Formula  Symmetry  Theory  Result
HfSnS2Se2  Pm, No. 6  PBE+D3(BJ)  cell length a 5.976 angstrom; cell length b 3.669 angstrom; c lattice constant 6.543 angstrom; calculated density 6.012 g/cm^3; mean NN distance 2.582 angstrom; ∠(a, c) of the conventional cell 90.89 °
TaW2MoN4  P3m1  DFT-PBE  lowest q = 0 optical phonon frequency ν_opt (minus sign if imaginary) 80.65 cm⁻¹